formula & system & method & remark & ⁶⁷Zn Fermi contact parameter a [MHz] & axial component (A∥ − A$_{iso}$)/2 of the ⁶⁷Zn hyperfine tensor [MHz] \\
\hline
B4 ZnO & copper-vacancy pair ($\mathrm{Cu_{Zn}}$–$\mathrm{Vac_{O}}$), charge 0, spin 1/2, about Cs symmetry, nucleus: Zn with 3 O at 2.00 to 2.01 Å, 2.99 Å from the atom with the most spin & DD-PBE0 on HSE06 geometries & this charge is never the stable one; the isotropic part lacks core polarization & -2.96 & 0.26 \\